| Compound | System | Theory | Remark | Result |
|---|---|---|---|---|
| atomic P adsorbate on the TaSi2(10-12) surface with Si termination | - | r2SCAN+rVV10//rev-vdW-DF2 | the same calculation in rev-vdW-DF2 missed its lab check | formation energy (against PH3(g) and H2(g)) -1.43 eV |
| water-induced Si–Ge bond scission in aqueous Si(SiH3)2(OH)-GeH3 (a molecular model of SiGe) | 3 additional explicit water molecules, pure water, direct pathway without an adduct | PBE0-D3(BJ)/SMD//B3LYP-D4 | this method missed its lab check; the change with temperature is unreliable; ωB97M-V's barriers for Ge and SiGe are far above those from measured etch rates | log10 of the Eyring rate per bond in s⁻¹ (80 °C, in pure water) 0.7; log10 of the Eyring rate per bond in s⁻¹ (160 °C, in pure water) 1.5 |